First-principles data

Calculations on Ag₃SO₃F₃ [R3] with GW (G0W0@r2SCAN) yield a calculated energy gap of 2.15 eV.